Calculated properties

amorphous SiO2 with a methylated surface, used as a model of SiOCH, having 2.8 Si-CH3 and 1.4 OH per square nanometer, reaction [C8H17O3P]H* + Ru(EtCp)2 → [C8H17O3P]Ru(EtCp)* + EtCpH (Ru(EtCp)2 = bis(ethylcyclopentadienyl)ruthenium) at a full inhibitor layer of octylphosphonic acid (bound by OctPO3H2 + OH* → PC8H18O3* + H2O; 0.7 per nm²), A = 1.45 nm², P = 10 Pa; transition-state theory on rev-vdW-DF2//r²SCAN+rVV10 (remark: not checked against measurements; one patch of a glass that a learned potential made; the separated products may be too high; the slab may have a lower form; with estimated vibrations); EA (Arrhenius) for volatile product desorption at 250 °C: 1.60 eV; common logarithm of k_des in s⁻¹ for the volatile product at 250 °C: 3.8